DFT results

GGA-PBEsol run on Hf3PTe3 in P21/m, (010) surface, 7.6 Å film finished: surface formation energy = 1.07 J m-2
PET-OMAD-S (machine-learned potential) run on potassium gold telluride (KAuTe2) in P4/mbm, (100)-oriented surface, 12.1 Å thick film finished: surface formation energy = 0.14 J m-2
HSE run on NiCu5 intermetallic in P-3m1, (11-20)-oriented surface, 7.5 Å thick film (remark: doubtful: it includes the strain energy of another functional's geometry) finished: surface formation energy = 1.54 J m-2
r²SCAN run on TiNb2Ru3 intermetallic in P4/mmm, (110)-oriented surface, 6.4 Å thick film finished: surface formation energy = 2.40 J m-2
GGA-PBEsol run on In2 S1 Se1 in P2/m, (100)-oriented surface, 9.3 Å thick film finished: surface formation energy = 0.49 J m-2
PET-OMat-S (machine-learned potential) run on VCrIrSi in F-43m, (110) surface, 4.1 Å film finished: surface formation energy = 2.00 J m-2
r2SCAN+SOC run on YScIr in P-62m, (10-10) surface, 12.2 Å film finished: surface formation energy = 1.21 J m-2
PET-OMat-S (machine-learned potential) run on YNi2CuGa4 in R-3m, (11-20) surface, 8.1 Å film finished: surface formation energy = 1.10 J m-2
PET-OMAD-S (machine-learned potential) run on Rb2AgCl7 in C2/m, (010) surface, 10.3 Å film finished: surface formation energy = 0.10 J m-2
r2SCAN+SOC run on In2Ga2BAs5 in Cm, (010) surface, 7.9 Å film (remark: doubtful: it includes the strain energy of another functional's geometry) finished: surface formation energy = 0.51 J m-2
EAM (force field) run on Ta8Ni intermetallic in I4/mmm, (100)-oriented surface, 9.5 Å thick film finished: surface formation energy = 2.40 J m-2
PET-OMat-S (machine-learned potential) run on gallium aluminum nitride (GaAl4N5) in I4/m, (110)-oriented surface, 13.7 Å thick film finished: surface formation energy = 2.03 J m-2